DFT results

Q: What does ωB97M-V/SMD//B3LYP-D4 with no outer waters give for the [TeCl<sub>5</sub>]⁻ anion in water (distorted square pyramidal, singlet)?
A: The IAO charge on Te is 1.57 e and the mean IAO partial charge on the Cl ligands is -0.51 e.